DFT results

We ran PBE0-D3(BJ)//ωB97X-D3(BJ) on the prereaction complex for gas-phase formation of Al(CH$_3$O)F$_2$ and HF from AlF$_3$ and CH$_3$OH by protonolysis (singlet) (remark: not checked against measurements) and found that its relative enthalpy at 298 K (vs. separated reactants) is -137.8 kJ/mol.
When an intermediate of the gas-phase reaction HfCpCl3 + SiH3OSiOSiH3 → Hf(SiCl(OSiH3)2)CpCl2 (singlet, with both the old and the new bonds; second reactant: a molecular model of a twofold Si, which is a silylene; surface modeled: silica) is calculated with PW6B95-D3(BJ)//ωB97X-D3(BJ) (remark: not checked against measurements), the relative enthalpy at 298 K (vs. separated reactants) is -86.9 kJ/mol.
When the post-reactive complex for PtF$_6$ + AlH(CH$_3$)$_2$ → PtHF$_5$ + Al(CH$_3$)$_2$F (ligand exchange, gas phase) (triplet) is calculated with ωB97M-V//ωB97X-D3(BJ) (remark: not checked against measurements; strong spin-orbit coupling is left out), the relative enthalpy at 298 K (vs. separated reactants) is -645.8 kJ/mol.
We ran PBE0-D3(BJ)//ωB97X-D3(BJ) on the reactant complex of the gas-phase oxygen transfer Ru(chd)(CO)2 + N2O → RuO(chd)(CO)2 + N2 (singlet; chd: 1,3-cyclohexadiene) (remark: not checked against measurements) and found that its relative enthalpy at 298 K (vs. separated reactants) is -57.6 kJ/mol.